Computed values

1. orthorhombic RuB2: DFT-r2SCAN enthalpy of formation -0.31 eV/atom
2. Pt2B (Pnnm): DFT-r2SCAN density 16.95 g/cm3, cohesive energy 6.10 eV/atom, Fermi-level density of states 0.279 per eV per atom
3. La2C2As (Cmmm): DFT-r2SCAN shear elastic modulus 35 GPa, Young's modulus of elasticity 90 GPa
4. Zn6SnO8 (Fm-3m): DFT-r2SCAN cell volume per atom 10.6 Å³/atom
5. NaHS4 (P-1): r2SCAN+rVV10 calculated E_g^dir 2.31 eV
6. NaLa4In2N3 (R-3m): DFT-r2SCAN density 5.93 g/cm3, cohesive energy 4.61 eV/atom, Fermi-level density of states 0.452 per eV per atom
7. MoOsB2 (Pmc2_1): DFT-r2SCAN density 12.67 g/cm3, E_hull (compound itself excluded from the hull) 223 meV atom⁻¹, cohesive energy 6.70 eV/atom, Fermi-level density of states 0.48 per eV per atom
8. WSiO5 (Pna2_1): DFT-r2SCAN density 4.84 g/cm3, E_hull (compound itself excluded from the hull) 53 meV atom⁻¹, cohesive energy 6.40 eV/atom